Computed values

Compound & Symmetry & Case & Theory & Result & experimental value \\
\hline
DyPt2In & P63/mmc & (10-13) surface & r²SCAN & surface energy 1.29 J/m2 & - \\
Bi3SiS6 & P-1 & - & HSE & calculated least direct gap 1.54 eV & - \\
Hf$_{3}$GeN$_{2}$ & P6$_{3}$/mmc & neutral vacant Ge site, germanium-rich environment & r²SCAN & formation energy 1.55 eV & - \\
CsSnS$_{3}$ (cesium tin sulfide) & P$\bar{1}$ & start: r²SCAN & G0W0@r2SCAN & least direct gap by G0W0 from r2SCAN 3.41 eV; excess of the least direct gap over the band gap by G0W0 from r2SCAN 0.17 eV & band gap 2.44 eV (triclinic) \\
InGeSe$_{3}$ & P$\bar{3}$1m & neutral vacant Se site & r2SCAN+rVV10 & change of the net moment by a vacancy 0.00 μB & - \\
Sr-Pd-Ga compound SrPdGa$_{3}$ & Cmcm & neutral vacant Sr site, strontium-rich environment & GGA-PBEsol & formation energy 3.48 eV & - \\
SrZnBi2 & #139 & F interstitial (F_{i}) & r2SCAN+rVV10 & binding energy of one added F atom 3.59 eV; volume that one added F atom takes up 25.2 Å³; change of the cell's net moment with one F atom added 0.53 μB & - \\
Li3TlNb8O22 & P1 & gap: own, wavelength: 589, thickness: 500 & r²SCAN & calculated height of the onset of absorption above the band gap 0.14 eV; calculated Kane energy of the transition across the least direct gap 0.08 eV; refractive index at 589 nm 2.39; birefringence at 589 nm 0.105 & - \\